1. trigonal Sc3As2S (P-3m1, trigonal): DFT-PBEsol mean atomic volume 18.9 A^3/atom
2. BaYIn2 (P4/mmm), (110) surface, 8.3 Å film: DFT-HSE06 (remark: doubtful: it includes the strain energy of another functional's geometry) γ_surf 0.60 J/m2
3. Sb4As2TeS3 (Cm): r2SCAN-L (remark: doubtful: it includes the strain energy of another functional's geometry) E_form -0.17 eV per atom
4. monoclinic Cd5S2SeTe2 (Cm, monoclinic), (010) surface plane, film 8.7 angstroms in thickness: MS1 electron affinity 3.92 eV
5. rhombohedral Pd2CuSn4 (R-3m, rhombohedral): PET-OMAD-S (machine-learned potential) G_VRH 27.68 GPa, E_VRH 75.45 GPa, second-order elastic constant C11 117.8 GPa, second-order elastic constant C12 80.28 GPa, second-order elastic constant C13 70.22 GPa, second-order elastic constant C33 149.8 GPa
6. Nb, (111) slab, around 11 angstroms thick, outermost niobium swapped out for titanium: DFT-PBEsol electron work function 3.90 eV
7. trigonal Au3InSb (P3m1, trigonal): DFT-r2SCAN near-Fermi-level density of states (DOS, window half-width ≈ 0.4 eV) 0.308 states/eV per atom
8. TiHfZrTaSe8 (P2/m): vdW-DF2 near-Fermi-level density of states (DOS, window half-width ≈ 0.4 eV) 0.449 states/eV per atom, energy relative to the composition-weighted average of TiHf2TaSe8 and TiZr2TaSe8 in their P2/m forms 0.245 meV/atom
9. Pd4Ge (Cmmm), neutral H interstitial, 30-atom cell: DFT-r2SCAN near-Fermi-level density of states (DOS, window half-width ≈ 0.4 eV) 0.412 states/eV per atom
10. triclinic In5GaN4As2 (P1, triclinic), P on the As site (next to 1 Ga and 3 In), 1/4 substitution: SG4 near-Fermi-level density of states (DOS, window half-width ≈ 0.4 eV) 0.070 states/eV per atom
11. tetragonal Fe2Al (I41/amd, tetragonal), (110) surface plane, film 6.3 angstroms in thickness: DFT-r2SCAN γ_surf 2.29 J/m2
12. Fe3Ga2 (R-3m), (10-11) surface, 4.2 Å film: DFT-r2SCAN γ_surf 1.54 J/m2